When a Ta atom (bonded to 5 N at 2.17 to 2.27 Å and 1 Ta at 2.85 Å; 2.1 Å from the defect's centre; 4.5 Å into the electrode from the electrode's outer plane) at an N vacancy (4.4 Å into the electrode from the electrode's outer plane) in a stack of TaN(001)–amorphous HfO2–TaN(001) junction with O added at an areal density of 4.8 nm⁻² is calculated with r2SCAN ΔSCF (remark: atoms' shifts narrowly missed their lab check; one small model of the interface; the stack has a lower, rebuilt form), the core-level Ta 4f binding-energy shift (relative to the same atom without the defect) is -0.57 eV.